Simulation summary

With PBEsol, we obtain for hexagonal MgZrSe2 (P63/mmc) a mean atomic volume of 20 Å³/atom.

With rVV10, we obtain for rhombohedral Ta2Cr2O11 (R-3m) a mean atomic volume of 15 Å³/atom.